Calculated properties

Na3AsSe4 in I-43m, on the lattice of Na3PSe4
functional: HSE06+D3(BJ)
theoretical energy gap: 1.29 eV

LaPd2Ge2 in No. 139, uniaxial strain ∥ [001]: -4.5%
functional: DFT-r2SCAN
mean transverse strain ε_trans: 1.876 %

TiSn3O6 in No. 123
functional: DFT-PBEsol
volumetric mass density: 6.566 g/cm³
mean NN distance: 2.120 Å
unit-cell edge length a: 3.993 Å
c lattice constant: 7.930 Å
average distance from the Sn site to its first coordination shell: 2.657 Å

In3Al3PAs5 in No. 156, -3% biaxial strain parallel to (0001)
functional: DFT (LDA)
theoretical energy gap: 0.43 eV

Cr3Si4As2 in No. 21
functional: DFT (LDA)
remark: doubtful: it includes the strain energy of another functional's geometry
heat of formation: -0.08 eV atom⁻¹

WMoRu5Ir in No. 38
functional: DFT-PBEsol
density of states within about 0.2 eV of the Fermi energy: 0.842 states/eV per atom

Cr2SbBr2I in No. 25
functional: rev-vdW-DF2
volumetric mass density: 5.342 g/cm³
mean NN distance: 2.591 Å
unit-cell edge length a: 3.615 Å
unit-cell edge length b: 5.656 Å
c lattice constant: 7.790 Å
mean distance d_avg of the 2 nearest atoms from the Sb site: 2.788 Å

SnPb4SeTe4 in R3m
functional: PET-OMAD-S (machine-learned potential)
heat of formation: -0.38 eV atom⁻¹

TaP in No. 187
functional: PBE+rVV10L
mean atomic volume: 15.8 Å³ per atom

YAl2N3 in No. 36, uniaxial strain ∥ [010]: -2%
functional: DFT-PBE
directionally averaged hole effective mass (harmonic mean): 1.228 m₀

Ce2RuFeSi2 in No. 115
functional: DFT-PBEsol
unit-cell edge length a: 4.077 Å
c lattice constant: 6.620 Å
volumetric mass density: 7.443 g/cm³
mean NN distance: 2.564 Å

InGaAl2P4 in Amm2
functional: PET-MAD-S 1.6 (machine-learned potential)
mean atomic volume: 21.7 Å³ per atom

Hf4S2Se3Te3 in P3m1, -1% uniaxial strain along [1-100]
functional: PBE+D3(BJ)
mean atomic volume: 25.1 Å³ per atom

NbWS3Se in No. 156, ε_biax = -2.4% in the (0001) plane, all other strains zero
functional: GFN1-xTB (tight binding)
theoretical energy gap: 0.00 eV

InSn in No. 67, -1.5% biaxial strain parallel to (100)
functional: DFT-PBE
unit-cell edge length a: 4.678 Å
unit-cell edge length b: 4.567 Å
c lattice constant: 10.40 Å
volumetric mass density: 6.983 g/cm³
mean NN distance: 3.269 Å
distance from indium to the closest atom in its first coordination shell: 3.269 Å

Cd3Zn3STe5 in No. 156
functional: Stillinger-Weber (force field)
elastic stiffness c44: 19.40 GPa
Voigt-Reuss-Hill Poisson ratio ν_VRH: 0.307
polycrystalline longitudinal sound velocity: 3.736 km s⁻¹
v_t (polycrystal): 1.972 km s⁻¹
Debye temperature derived from elastic moduli: 212.4 K